Compound & Space group & Case & measured & Functional & Result \\
\hline
beta-selenium dioxide & - & ε_biax = +1.6% in the (001) plane & unstrained SeO2 (downeyite, P42/mbc): density = 4.161 g/cm³ (X-ray) & r²SCAN+D3(BJ) & lattice parameter a 5.170 Å; b lattice parameter 4.572 Å; length of lattice vector c 7.314 Å; density ρ 4.263 g/cc; mean NN distance 1.685 Å; shortest O nearest-neighbour distance 1.620 Å \\
Ge1 Pt1 Zr1 & F-43m & -4.5% equibiaxial strain in (001), other strain components zero & - & AM05 & calculated lowest direct band-gap energy E_dir 1.865 eV \\